First-principles data

We ran transition-state theory on RPBE//r2SCAN+rVV10 on the reaction O-Cu(hfac)* + H2O → O-Cu(OH)* + Hhfac (co-reactant's ligand exchange; following O-H* + Cu(hfac)2 → O-Cu(hfac)* + Hhfac; the grafted Cu is bonded to one O of the surface) on hydroxylated α-cristobalite SiO2(101) with 4.9 single silanols per nm² (1.63 nm² cell) (remark: r2SCAN+rVV10 missed its lab check on barriers; a higher saddle may lie on the way) and found that its common logarithm of the rate constant in s⁻¹ for the adsorbed reactant to cross the barrier at 300 °C is 2.6 and its common logarithm of the rate constant in s⁻¹ for the adsorbed reactant to cross the barrier at 400 °C is 4.2.